DFT results

Within RPBE on r²SCAN geometries, the B primary knock-on atom (PKA) in boron nitride (BN) [F4̄3m, cubic] (bonded to 4 N, 184-atom cell at 0 K, kicked about 3° off [-1-1-1], 68° from pointing at a bonded neighbour, on a line that passes 0.2 Å from the N atom 4.7 Å ahead, one trajectory after a recoil of 61.6 eV) (remark: not checked against measurements) is found to have a maximum potential energy along the trajectory relative to the perfect crystal of 43.96 eV.
The Sb primary knock-on atom (PKA) in antimony tritelluride (Sb₂Te₃) (tetradymite structure, bonded to 6 Te, 140-atom cell at 0 K, at r2SCAN+rVV10's lattice, kicked along [-1 0.39 0.61 0.14], 19° from pointing at a bonded neighbour, on a line that passes 1.0 Å from the Te atom 2.8 Å ahead, one trajectory after a recoil of 20.6 eV) was studied in RPBE on r²SCAN geometries (remark: not checked against measurements), where its maximum potential energy along the trajectory relative to the perfect crystal equals 14.36 eV.
The Al primary knock-on atom (PKA) in aluminum arsenide (AlAs) [F4̄3m, cubic] (bonded to 4 As, 144-atom cell at 0 K, kicked along [-1 -0.72 0.65], 11° from pointing at a bonded neighbour, on a line that passes 0.5 Å from the As atom 2.4 Å ahead, one trajectory after a recoil of 22.6 eV) was studied in PBEsol on r²SCAN geometries (remark: not checked against measurements), where its maximum potential energy along the trajectory relative to the perfect crystal equals 15.92 eV.
Within RPBE on r²SCAN geometries, the Ga primary knock-on atom (PKA) in gallium antimonide (GaSb) [F4̄3m, cubic] (bonded to 4 Sb, 144-atom cell at 0 K, kicked along [-1 1 0.2], 43° from pointing at a bonded neighbour, on a line that passes 0.6 Å from the Ga atom 4.3 Å ahead, one trajectory after a recoil of 7.57 eV) (remark: not checked against measurements) is found to have a maximum potential energy along the trajectory relative to the perfect crystal of 5.70 eV.
Within r²SCAN molecular dynamics, the N primary knock-on atom (PKA) in disilicon dinitride oxide (Si₂N₂O) (sinoite structure, axes c < b < a, bonded to 3 Si, 200-atom cell at 0 K, kicked along [-0.82 0.89 1], 38° from pointing at a bonded neighbour, on a line that passes 1.0 Å from the O atom 2.5 Å ahead, one trajectory after a recoil of 20.6 eV) is found to have a ΔE_pot at 2.67 fs (relative to the pristine crystal) of 3.53 eV, a ΔE_pot at 4.02 fs (relative to the pristine crystal) of 7.00 eV, a ΔE_pot at 5.46 fs (relative to the pristine crystal) of 8.83 eV, a ΔE_pot at 7.96 fs (relative to the pristine crystal) of 7.81 eV, a ΔE_pot at 11.8 fs (relative to the pristine crystal) of 9.96 eV and a ΔE_pot at 17.15 fs (relative to the pristine crystal) of 13.19 eV.